Simulation summary

vdW-DF-cx gives Zr₆CSb (space group R3̄) a DOS within ~0.2 eV of EF of 0.778 states/eV per atom.

PBEsol predicts that InGaAlAs₃ (space group C222₁) has a ΔEf of -0.3 eV atom⁻¹.

PBEsol predicts that IrAlO₄ (space group I4₁md) (remark: doubtful) has an intrinsic resistivity at 300 K of 30 μΩ·cm.

r2SCAN predicts that ordered Cd₀.₇₅Zn₀.₂₅Te₀.₇₅S₀.₂₅ (space group Pmm2) has a me* of 0.11 mₑ.

PET-OMAD-S (machine-learned potential) gives W2TiC3 (space group I4/mmm) a V/N of 10 A^3/atom.

r2SCAN+rVV10 predicts that BiScSeTe2 (space group R-3m) has a V/N of 31 A^3/atom.

HSE06+D3(BJ) gives Hf₂TiSe₃S₃ (space group P1) (at 1.5 GPa) a theoretical lowest direct band-gap energy E_dir of 1.363 eV.

r2SCAN+SOC predicts that Hf₂ZnN (space group P6₃/mmc) has a DOS within ~0.2 eV of EF of 0.368 states/eV per atom.